First-principles data

compound, space group, case, expt., method, remark, result
CsLiCdF6, "P-31c, no. 163", -, -, GGA-PBEsol, doubtful: two programs disagree under PBEsol, density of states within about 0.4 eV of the Fermi energy 0.706 states/eV per atom
GdY3Cu2O8, "Amm2, no. 38", -2% uniaxial strain along [010], -, GGA-PBEsol, -, density of states within about 0.4 eV of the Fermi energy 0.114 states/eV per atom; spin polarization near the Fermi level 6.34 %; maximum local spin moment 6.834 μ_B; ΔE vs. the undeformed cell 5.354 meV per atom; applied uniaxial stress (σ > 0 for tension) -7.053 GPa
TaSn4S7Se3, "P3m1, no. 156", -, -, HSE06+D3(BJ), -, density of states within about 0.4 eV of the Fermi energy 0.119 states/eV per atom
Os4O5, "Cmcm, no. 63", -, -, r²SCAN, -, density of states within about 0.4 eV of the Fermi energy 0.558 states/eV per atom
Ti2W10Al3Cu, "Fmm2, no. 42", "+4.5% biaxial strain in the (001) plane, other dimensions held", -, HISS, -, density of states within about 0.4 eV of the Fermi energy 0.576 states/eV per atom
Zr2RuSi3, "P63/mmc, no. 194", -, -, vdW-DF3-opt1, -, density of states within about 0.4 eV of the Fermi energy 0.569 states/eV per atom
Mg2ScNi9, "R-3m, no. 166", +2% biaxial strain in the (0001) plane, -, GAM, -, density of states within about 0.4 eV of the Fermi energy 1.067 states/eV per atom; spin polarization near the Fermi level -44.97 %; maximum local spin moment 0.403 μ_B
LiO2, Pa-3, at 10 GPa, -, r²SCAN, -, density of states within about 0.4 eV of the Fermi energy 1.083 states/eV per atom
Co2MnGa, "Pm-3m, no. 221", -, "Co2MnGa (L21, Fm-3m): ordered moment = 3 μB (for Mn)", GGA-PBEsol, -, density of states within about 0.4 eV of the Fermi energy 0.693 states/eV per atom; spin polarization near the Fermi level 56.39 %; maximum local spin moment 2.523 μ_B; E − E(Fm-3m ordering) 55.01 meV per atom
NbWB2, "Amm2, no. 38", -, -, DFT-LDA, -, density of states within about 0.4 eV of the Fermi energy 0.356 states/eV per atom
Co2In3MnS8, R-3m, -, -, GGA-PBEsol, -, density of states within about 0.4 eV of the Fermi energy 0.623 states/eV per atom; spin polarization near the Fermi level -49.56 %; maximum local spin moment 2.608 μ_B
HfZrCu2Ga2, "P-6m2, no. 187", -, -, DFT-LDA, -, density of states within about 0.4 eV of the Fermi energy 0.661 states/eV per atom